When a C atom (in C10H25HfN2O; bonded to 3 H and C; one of 5 alike) of the adsorbed product of the step O-Hf(NEtMe)3* + tBuOH → O-Hf(NEtMe)2(OtBu)* + HNEtMe (earlier: Hf(NEtMe)4 binds at O-H and loses NEtMe as HNEtMe) on (101) face of alpha-cristobalite SiO2 carrying 4.9 hydroxyls per square nanometre as single silanols (adsorbed at an areal density of 0.61/nm²) is calculated with r²SCAN ΔSCF on r²SCAN+rVV10 geometries (remark: not checked against measurements; the product may have lower forms), the core-level C 1s binding-energy shift (relative to C bonded to 3 H and C in gaseous tBuOH) is -0.45 eV, the initial-state part of the C 1s shift (relative to C bonded to 3 H and C in gaseous tBuOH) is 0.36 eV and the final-state (screening) part of the C 1s shift (relative to C bonded to 3 H and C in gaseous tBuOH) is -0.81 eV.